GeSi3C4 (#8), under biaxial strain of -1% in the (001) plane | DFT-PBE | density of states within about 0.2 eV of the Fermi level 0.166 states/eV per atom | energy relative to the unstrained cell 2.481 meV/atom | mean in-plane stress, positive in tension -3.517 GPa
SnSi3C2Ge2 (#25), +3% biaxial strain parallel to (001), zero out-of-plane strain | GFN1-xTB (tight binding) | density of states within about 0.2 eV of the Fermi level 0.209 states/eV per atom | energy relative to the unstrained cell 22.70 meV/atom | mean in-plane stress, positive in tension 6.773 GPa
MnCoPtNi (Pmmm), -2.25% biaxial strain in the (100) plane | DFT-PBEsol (remark: doubtful) | density of states within about 0.2 eV of the Fermi level 1.084 states/eV per atom | spin polarisation near the Fermi level 30.76 % | energy relative to the unstrained cell 14.62 meV/atom
HfZrCN (#160), under biaxial strain of -0.75% in the (0001) plane | DFT (LDA) | density of states within about 0.2 eV of the Fermi level 0.240 states/eV per atom | mean Fermi velocity 8.518 10⁵ m/s
RuNiAl2 (#123) | DFT (LDA) | density of states within about 0.2 eV of the Fermi level 0.238 states/eV per atom | mean Fermi velocity 6.150 10⁵ m/s
MnP (#62) | DFT-PBE (remark: doubtful: a missing or small moment may come from starting with too little spin, or none) | density of states within about 0.2 eV of the Fermi level 1.044 states/eV per atom
InGa3Te4 (#156), under biaxial strain of -1% in the (0001) plane | rev-vdW-DF2 | density of states within about 0.2 eV of the Fermi level 0.020 states/eV per atom
YGa2 (#191), under uniaxial strain of +3% in the [0001] direction | DFT-PBEsol | density of states within about 0.2 eV of the Fermi level 0.394 states/eV per atom | mean Fermi velocity 6.576 10⁵ m/s | energy relative to the unstrained cell 5.177 meV/atom